Simulation summary

When CaAg<sub>4</sub>P<sub>2</sub> [Cmmm, no. 65] (at a pressure of 2.5 GPa) is calculated with DFT (PBEsol), the lowest optical phonon at the zone centre (negative if imaginary) is 80.08 cm⁻¹. We ran r2SCAN meta-GGA on ordered Cs<sub>0.5</sub>Rb<sub>0.5</sub>S [Pmc2<sub>1</sub>, no. 26] and found that its lowest optical phonon at the zone centre (negative if imaginary) is 28.13 cm⁻¹, its mean electronic relative permittivity is 3.519 and its long-wavelength refractive index (mean over directions) is 1.876.